| formula | space group | case | theory | remark | result |
|---|---|---|---|---|---|
| tin selenohypodiphosphate (Sn2P2Se6) | P2_1/c, monoclinic | at 300 K | r2SCAN+rVV10 | - | lattice thermal conductivity (a) 0.58 W/(m K); lattice thermal conductivity (b) 0.41 W/(m K); lattice thermal conductivity (c) 0.50 W/(m K) |
| strontium magnesium pyrophosphate (SrMgP2O7) | P2_1/c, monoclinic | - | r2SCAN meta-GGA | - | formation energy -2.90 eV per atom |
| CuC4N2H4Cl2 | C2/m, monoclinic | - | r2SCAN+rVV10 | - | mean on site force constant (Cu) 157 N/m; mean on site force constant (C) 823 N/m; mean on site force constant (N) 657 N/m; mean on site force constant (H) 235 N/m; mean on site force constant (Cl) 65 N/m |
| diindium pentatelluride (In2Te5) | I4/m, tetragonal | - | r2SCAN + spin-orbit coupling | The undoped crystal's own electrons and holes change the coefficient by 10 μV/K or more up to 10¹⁸ per cm³ at 900 K, and the second set's often at heavier doping and lower temperature too. Those values hang on the gap, and on giving electrons and holes the same relaxation time. r2SCAN usually makes a gap too narrow. HSE06 gives these bands a gap of 1.45 eV | undoped Seebeck coefficient (600 K) -290 μV/K; undoped Seebeck coefficient (900 K) -247 μV/K |